Within r²SCAN+rVV10, Ta₁₀Te₅Se₁₃ (Cm, no. 8) is found to have an average volume per atom of 22.3 Å³ per atom.
ZnHf₄C₃Br (P2₁/m, no. 11) was studied in r2SCAN meta-GGA, where its total magnetic moment per atom equals 0.00 μ_B/atom.
A (1 1 8̄) slab of ZnMgCuTe₃ (C2/m, no. 12) was studied in r²SCAN+rVV10, where its surface energy per unit area equals 0.28 J m⁻².
Ag₃₃Sr₂₀ (C2/m, no. 12) was studied in r²SCAN+rVV10, where its elongation of the crystal's equilibrium form equals 1.23, its degree of flatness of the equilibrium particle shape equals 1.48, its percentage of total facet area from the dominant form in the equilibrium morphology equals 38 %, its surface energy weighted by Wulff facet area fractions equals 0.62 J m⁻² and its ΔEf (5 nm particle) equals -0.080 eV/atom.
CuBaN (C2/c, no. 15) was studied in r2SCAN meta-GGA, where its crystallographic density Dx equals 5.76 g/cm3, its decomposition energy (negative if stable) equals -37 meV per atom and its cohesive energy Ec equals 4.06 eV/atom.
Within HSE06 hybrid DFT, ZnCdSi₂N₄ (Pc, no. 7) is found to have a calculated minimum direct band gap of 3.95 eV, a bandgap calculated with spin–orbit coupling (SOC) of 3.59 eV, a crystallographic density Dx of 5.45 g/cm3 and a decomposition energy (negative if stable) of 61 meV per atom.
Within r²SCAN+U, Cu₂Sr₅O₈ (I4/mmm, no. 139) is found to have a shear modulus G of 48 GPa and a Young's modulus of elasticity of 125 GPa.
A (0 0 1) slab of Nb₁₅O₃₇ (C2/m, no. 12) was studied in RPBE, where its ΔE_ads of undissociated H₂O at the RPBE level equals -0.25 eV.
CaSiAs2 (I-42d) was studied in r2SCAN meta-GGA, where its clamped-ion permittivity ε∞ computed with the r2SCAN functional equals 9.46.
Within HSE06 hybrid DFT, CsGe₂SiP₃ (C2/m, no. 12) is found to have a calculated electronic band gap of 1.86 eV.
Within r2SCAN meta-GGA, WTa₃Zn₂Ba₆O₁₈ (I4/mmm, no. 139) is found to have a shear modulus G of 78 GPa and a Young's modulus of elasticity of 199 GPa.
Within r2SCAN meta-GGA, HfC (P6₃/mmc, no. 194) is found to have a decomposition energy (negative if stable) of 87 meV per atom and an electronic DOS g(EF) of 0.14 per eV per atom.
Within r2SCAN meta-GGA, Cr₃RbO₅ (P2₁/m, no. 11) is found to have a largest atomic magnetic moment of 2.39 Bohr magnetons, a saturation magnetic polarisation Js of 0.00 T and an energetic preference for ferromagnetism over the lowest-lying alternative ordering of -66 meV per magnetic atom.
AgInSiS4 (I-4) was studied in r2SCAN meta-GGA, where its total magnetic moment per atom equals 0.00 μ_B/atom.
(CH₄)(S₈) (P4/n, no. 85) was studied in r²SCAN+D4, where its total magnetic moment per atom equals 0.00 μ_B/atom.
Within r2SCAN meta-GGA, NbGeAs (Pnma, no. 62) is found to have an average volume per atom of 17.0 Å³ per atom.
Within HSE06 hybrid DFT, W₁₀V₂O₃₃ (P1̄, no. 2) (remark: the magnetic order is undecided) is found to have a total magnetic moment per atom of 0.00 μ_B/atom.
FeW7Se16 (P-6m2) was studied in r2SCAN meta-GGA, where its crystallographic density Dx equals 8.29 g/cm3, its decomposition energy (negative if stable) equals 59 meV per atom, its cohesive energy Ec equals 4.72 eV/atom and its electronic DOS g(EF) equals 0.10 per eV per atom.
Within r2SCAN meta-GGA, a (0 0 1) slab of Ga₇Mn₃ (C2/m, no. 12) is found to have a work function of 4.25 eV.
Within r2SCAN meta-GGA, a (1 0 1) slab of CuLuSe₂ (C2/m, no. 12) is found to have a surface energy per unit area of 0.36 J m⁻².
ScSb3Te6 (R-3m) was studied in r²SCAN+rVV10, where its E_exf per unit area equals 18.7 meV Å⁻² and its exfoliation energy excluding the vdW contribution equals 4.3 meV Å⁻².
BaPtI (Pnma) was studied in r²SCAN+rVV10, where its compression modulus equals 36 GPa.
Within r2SCAN meta-GGA, a V_Al× center in Hf₃₅Al₁₂N₂₅ (C2/m, no. 12) (aluminum-rich environment) is found to have a formation enthalpy of 0.66 eV.
Within r²SCAN+rVV10, La₃LiN (Pm3̄m, no. 221) (remark: the magnetic order is undecided) is found to have a largest atomic magnetic moment of 0.05 Bohr magnetons, a saturation magnetic polarisation Js of 0.02 T and an unsigned degree of spin polarisation at EF of 5 %.
Cu₇Ge₂ (C2/m, no. 12) was studied in r2SCAN meta-GGA, where its crystallographic density Dx equals 8.92 g/cm3, its decomposition energy (negative if stable) equals 23 meV per atom, its cohesive energy Ec equals 3.86 eV/atom and its electronic DOS g(EF) equals 0.27 per eV per atom.
Within r²SCANh, MgBi₂O₆ (P4₂/mnm, no. 136) is found to have a ΔEf of -1.35 eV/atom.
GdBi11Ge12Te36 (C2) was studied in HSE06 hybrid DFT, where its calculated electronic band gap equals 0.66 eV.
Within HSE06 hybrid DFT, SmBO3 (C2/c) (remark: 4f moments left out) is found to have a total magnetic moment per atom of 0.00 μ_B/atom.
Within r2SCAN meta-GGA, a (1 1 3) slab of ZnPt₆Sc (P4/mmm, no. 123) is found to have a surface energy per unit area of 1.91 J m⁻².
SrLiAs (P6̄m2, no. 187) was studied in r2SCAN meta-GGA, where its crystallographic density Dx equals 3.92 g/cm3, its decomposition energy (negative if stable) equals 37 meV per atom and its cohesive energy Ec equals 3.25 eV/atom.
The (212) surface of Pb9TiO11 (P4) was studied in r²SCAN+rVV10, where its surface energy per unit area equals 0.46 J m⁻².
Within r2SCAN meta-GGA, Pt₂Ti₉C₈ (I4/mmm, no. 139) is found to have a shear modulus G of 157 GPa and a Young's modulus of elasticity of 390 GPa.